{"formula": "the aqueous cleavage of the Si-O bond of Si(OH)3-OC(O)CH3 (a cluster model of deposited SiO2) by HF2⁻", "case": "3 further explicit waters, etchant at 1 mol/L, associative path", "xc": "ωB97M-V/SMD//B3LYP-D4", "remark": "this method missed its lab check", "gas-phase electronic component of the free-energy barrier at 25 °C [kJ mol⁻¹]": -107.4, "continuum solvation component of the Gibbs free energy barrier at 25 °C [kJ mol⁻¹]": 62.8, "zero-point energy contribution to the Gibbs free energy of activation at 25 °C [kJ mol⁻¹]": 12.0, "thermal enthalpy contribution to the Gibbs free energy of activation at 25 °C [kJ mol⁻¹]": -1.6, "entropic barrier −TΔS‡ at 25 °C [kJ mol⁻¹]": 58.0}